HSE06 predicts that NbAu2 [Cmcm] has a calculated band-gap energy of 0.0 eV. r²SCAN predicts that Cu4Co2SiGeO10 [Cm] has a largest atomic spin magnetic moment of 2.691 Bohr magnetons. r²SCAN predicts that monoclinic Bi2AgS3F(0 1 0) surface [P21/m] (5.9 Å film) has a mean nearest-neighbour distance of 2.433 Å, a height difference between the highest and lowest nuclei in the film of 4.425 Å and a min. internuclear distance of 2.125 Å. r2SCAN+rVV10 gives tetragonal Pd4Sr2P3 [I-4m2] a calculated band-gap energy of 0.0 eV. r²SCAN gives a platinum-on-iridium substitution (Pt_Ir) in cubic IrNb3 [Pm-3n] (25% Pt) a density of states N(E) averaged over approximately EF ± 0.4 eV of 0.776 states/eV per atom. PBEsol gives hexagonal GaMn3 [P63/mmc] (remark: not the ground state; doubtful: the cells may be in different spin or electronic states, so their differences needn't come from the stated change) a magnetization M of 0.8 μB per atom. Experiment gives GaMn3 (tetragonal D0_22, I4/mmm) a saturation moment per atom of 0.25 μB (approximate value). r2SCAN+SOC gives a neutral niobium vacancy (V_Nb) in rhombohedral Mo7Nb [R-3m] (32-atom cell, Mo-rich) (remark: doubtful: it includes the strain energy of another functional's geometry) an E_f of 3.3 eV. PBEsol gives a neutral Zn vacancy (site 3 of 5) in CdZn5S4Se2 [Pm] (24-atom cell, from the pure elements) an E_f of 3.7 eV. HSE06 gives rhombohedral SnPbTe2(11-20) surface [R3m] (4.4 Å film) an ionisation energy of 5.1 eV. PBEsol gives Bi substituting for In (site 2 of 2) in Sc9In3N2 [P-3m1] (1 in 6) a ΔE_sub of 0.1 eV. HISS gives rhombohedral Al5Zn3 [R-3m] a volume per atom of 16 Å^3/atom. PBEsol+D3(BJ) predicts that monoclinic CdGePAs(0 1 0) surface [Cc] (16.5 Å film) has an ionisation energy of 5.1 eV.